DFT results

| Crystal | Space group | Case | Functional | Result |
|---|---|---|---|---|
| Nb2AlC MAX phase | - | Fe incorporated on the Al sublattice (Fe_Al), Fe doping level: 25% | HSE06 | density of states within about 0.4 eV of the Fermi level 0.313 states/eV per atom; spin polarisation near the Fermi level 1.89 %; net spin moment of the cell 2.008 μB; largest spin moment on one atom 3.072 μB |
| Ca2CoC2N2 | #15 | - | HSE06 | density of states within about 0.4 eV of the Fermi level 0.183 states/eV per atom |
| Ba2Pd6SiP | #166 | - | HSEsol | density of states within about 0.4 eV of the Fermi level 0.308 states/eV per atom |
| Rh2PdSb | #139 | neutral Sb vacancy (V_Sb), 32-atom host supercell | optB88-vdW | density of states within about 0.4 eV of the Fermi level 1.106 states/eV per atom |
| RuSn2 | #140 | Pb incorporated on the Ru sublattice (Pb_Ru), 1/8 substitution | SOGGA11 | density of states within about 0.4 eV of the Fermi level 0.474 states/eV per atom |
| Y2TaPd9 | #123 | - | PBEsol | density of states within about 0.4 eV of the Fermi level 0.198 states/eV per atom |
| YFe4Ni8 | #12 | neutral Fe vacancy (V_Fe), 26-atom host supercell | r2SCAN | density of states within about 0.4 eV of the Fermi level 0.760 states/eV per atom; spin polarisation near the Fermi level -55.85 %; net spin moment of the cell 30.95 μB; largest spin moment on one atom 3.083 μB |
| La5Ir2Sn | #69 | - | optB88-vdW | density of states within about 0.4 eV of the Fermi level 0.974 states/eV per atom |
| As3Se2 | R-3m | - | r2SCAN+D3(BJ)-ATM | density of states within about 0.4 eV of the Fermi level 0.406 states/eV per atom |
| BaPtGe3 | #107 | Ga incorporated on the Ge sublattice (Ga_Ge) (5-fold site), 1/15 substitution | mBEEF | density of states within about 0.4 eV of the Fermi level 0.342 states/eV per atom |
| ScPdNi4 | #216 | Y incorporated on the Sc sublattice (Y_Sc), 1/4 substitution | r2SCAN | density of states within about 0.4 eV of the Fermi level 1.188 states/eV per atom |
| MgPtIn4 | #140 | - | r2SCAN | density of states within about 0.4 eV of the Fermi level 0.363 states/eV per atom |